{"compound": "O vacancy with extra Cl near the Si(001)/SiO2 interface, model 2", "system": "z = 0.8 Å into Si, with z = 0 at interface 1", "method": "HISS", "remark": "one site in one model; not checked against measurements", "binding energy (positive if bound) relative to a free Cl atom (Fermi level at the VBM of Si) [eV]": 2.56, "binding energy (positive if bound) relative to a free Cl atom (Fermi level at mid-gap of Si) [eV]": 1.85}